Computed values

Calculations on polar orthorhombic (Pca2_1) HfO$_{2}$, Y on 12.5% of cation sites, Ti on 6.25% of cation sites, compensating O vacancies on 3.12% of O sites (fully relaxed, single Hf$_{26}$Y$_{4}$Ti$_{2}$O$_{62}$ SQS) with HSE06 (remark: not checked against measurements; the polar phase is strongly distorted) yield a theoretical band gap (counting any defect levels) of 4.69 eV.

With PBEsol, we obtain for interstitial Br in zinc-blende SiGe (F-43m) (an ordered alloy, in the lowest form on its migration path) (remark: a rival form or path lies close; not checked against measurements) a relaxation volume (charge state -1, electron reservoir at the VBM) of 21.3 Å³ and a relaxation volume in charge state -1 with the Fermi level at the conduction band minimum of 24.4 Å³.

With r2SCAN+rVV10, we obtain for the reaction N-SiH2(NEt2)* + H → N-SiH2(NEtCHMe)* + H2 (hydrogen abstraction by a radical; following N-H* + SiH2(NEt2)2 → N-SiH2(NEt2)* + HNEt2; the grafted Si is bonded to one NH of the surface) on β-Si$_{3}$N$_{4}$(0001) surface with 6.0 NH$_{2}$/nm² and 6.0 NH/nm² (A = 1.50 nm² per surface cell) (remark: not checked against measurements; no saddle was found) a barrier height with respect to the start of the path of 0.00 eV and an overall reaction barrier, maximum energy rise from any state to a subsequent state, including product desorption of 0.04 eV.

Calculations on the reaction OH* + EtSH → SEt* + H2O (EtSH = ethanethiol) on amorphous Al$_{2}$O$_{3}$ surface bearing 7.2 OH groups per nm² (A = 1.11 nm² per cell) with rev-vdW-DF2//r2SCAN+rVV10 (remark: not checked against measurements; one patch of a glass that a learned potential made; other bonds change too; the slab has a lower form) yield a ΔE$_{r}$ for forming the adsorbed products from the non-interacting reactants of -0.02 eV, an overall reaction energy, separated reactants to separated products of 0.96 eV and an E$_{des}$ of the gaseous product of 0.98 eV.

With HSE06 (partly with r2SCAN force constants) + T-matrix and Boltzmann transport, we obtain for Be at the In position (BeIn) in bixbyite indium sesquioxide (Ia$\bar{3}$) (Be displaced from the C2 In site on relaxation, q = -1, without phonon-carrier scattering, 1×10²⁰ defects/cm³) (remark: the same calculation in r2SCAN missed its lab check on dopants that give free carriers; the defect's scattering is probably a little low) a phonon thermal conductivity k$_{ph}$ at 300 K for a Casimir length of 20 nm of 3.36 W m⁻¹ K⁻¹, a phonon thermal conductivity k$_{ph}$ at 300 K for a Casimir length of 100 nm of 5.34 W m⁻¹ K⁻¹ and a phonon thermal conductivity k$_{ph}$ at 300 K for a Casimir length of 1000 nm of 8.73 W m⁻¹ K⁻¹.

Calculations on a B atom (in B2H6; bonded to 4 H, and to Zr of the surface) of reacted B2H6 (rearranged) on hydroxylated monoclinic ZrO$_{2}$($\bar{1}$11) surface (4.5 bridging OH/nm²) (adsorbed at an areal density of 0.75/nm²) with r2SCAN on r2SCAN+rVV10 geometries (remark: other products may be lower) yield a Q$_{Bader}$ of B (ground state) of 1.75 e, a final-state Bader charge of B, including the core-hole charge of -0.07 e and a Bader electron gain ΔN of the adsorbate in response to core ionization (overestimates the transferred charge) of 0.20.

Calculations on the reaction SiH4(g) → SiH3* + H* (dissociative adsorption) at two neighbouring atoms of a step's edge (bare Si and bare Si) on bilayer-stepped 4H-SiC(000$\bar{1}$), otherwise H-saturated (A = 2.62 nm² per surface cell) with r2SCAN+rVV10 (remark: not checked against measurements; a structure isn't fully relaxed; its electronic state is in doubt) yield an adsorption energy before reaction (negative if bound) of -0.25 eV and a product energy referenced to the separated reactants of -2.93 eV.

With BEEF-vdW on rev-vdW-DF2 geometries, we obtain for an ordered monolayer of the alcohol C12H26O (R-OH → RO* + ½ H2, R = dodecyl) on clean Ru(0001) (areal density 5.29 nm⁻², 1-molecule supercell) (remark: not checked against measurements) a grafting energy per molecule from the vapour onto the ungrafted surface (favourable when negative) of -1.28 eV and a bare-surface work function Φ$_{0}$ of 5.23 eV.

Calculations on a nonpolar o-phase (Pbcn) HfO$_{2}$ (101) film with 3 layers of metal ions and vacuum on both sides (indices based on a 4.9 × 5.7 × 5.2 Å unit cell, bare surfaces) with r2SCAN on r2SCAN+rVV10 geometries (remark: not checked against measurements) yield a bulk energy of the parent phase with respect to monoclinic P21/c bulk of 92.7 meV per cation.

Calculations on a Ga atom (bonded to 4 O; 3.71 Å from the defect) at interstitial H (charge +1; as a hydroxyl; nearest metals Zn at 2.2 Å, Ga at 2.3 Å, In at 2.4 Å, In at 2.6 Å and Zn at 2.7 Å) in a-InGaZnO$_{4}$ with r2SCAN (remark: not checked against measurements; a learned potential made the glass; without the cell's charged background, about 0.2 eV higher per unit of positive charge; with the core hole its sign may differ) yield a Ga 1s BE shift (initial state only) vs. mean Ga BE of the defect-free film of -0.18 eV and an initial-state ΔBE(Ga 1s) vs. the same atom without the defect of 0.11 eV.

Calculations on the reaction CCCHCHCHCHCHO* → CCCHCHCHCHCO* + H* on Cu(111) with RPBE//rev-vdW-DF2 yield an energy barrier for the surface reaction from the adsorbed initial state of 1.15 eV.

Calculations on chlorinated rutile TiO2(110), with 2.6 terminal Cl and 2.6 bridging Cl per nm² with r2SCAN on r2SCAN+rVV10 geometries yield an ε$_{∞}$,zz at the centre of a thin slab (z along the slab normal) of 6.2.